DFT-PBEsol predicts that a 5-atom W cluster on Ru(0001) (lowest form found, unreacted with the surface) (remark: the same calculation in r2SCAN+rVV10 missed its lab check) has an energy gain per atom on clustering of isolated adatoms (positive if clustering is favourable) of 0.16 eV, an adatom detachment energy (one atom, final state an isolated adatom) of 0.56 eV, an energy per atom relative to the bulk metal of 1.33 eV, a mean adsorption energy per atom relative to free atoms (positive = exothermic) of 7.81 eV and a ΔE of fission into supported clusters of size 3 and 2 of 0.93 eV. ωB97M-V/C-PCM//B3LYP-D4 gives H$_3$O⁺-mediated hydrolysis of the Si–C bond of the SiC or SiCO model cluster Si(OH)$_3$-CH$_2$SiH$_3$ in water (6 more waters included explicitly, 1 mol dm⁻³ etchant, proceeds directly with no adduct) (remark: this method missed its lab check; probably too high, as the hydronium must stay beside the bond) an activation free energy at 25 °C (largest rise from the reactants or any earlier minimum) of 155.8 kJ mol⁻¹ and a log10(k$_{Eyring}$/s⁻¹) per bond at 25 °C with 1 mol/L etchant of -14.5. RPBE + Boltzmann transport with electron-phonon scattering predicts that AuCu3-type MgPd$_3$ (remark: the same calculation in r2SCAN missed its lab check on Hall coefficients for a constant mean free path) has an ordinary R$_H$ at 295 K (low-field limit, negative if electron-like) of -1.57 ×10⁻¹⁰ m³/C and a phonon-limited Hall mobility μ$_H$ at 295 K of 17 cm²/Vs. ωB97M-V/SMD//B3LYP-D4 predicts that the intermediate in the aqueous oxidation of the Ge-H bond of GeH(GeH3)F-H (a cluster model of germanium) by HO2⁻ (3 further explicit waters, etchant at 1 mol/L, multistep oxidation; at this point: adduct) has a Wiberg bond index (WBI) for the Ge-H bond to the departing group of 0.93, an IAO net charge q(Ge) of the central atom of 0.71 e, an IAO charge on the leaving H of -0.11 e and a WBI(Ge–O, new bond) of 0.45.